orthorhombic Ga3YLa2In3 (Amm2, #38)
functional: BEEF-vdW
computed band-gap energy: 0.0 eV

tetragonal Pt2La2Ca (P4/mbm, #127), (100) facet, 4.0 Å thick film
functional: DFT-HSE06
computed band-gap energy: 0.0 eV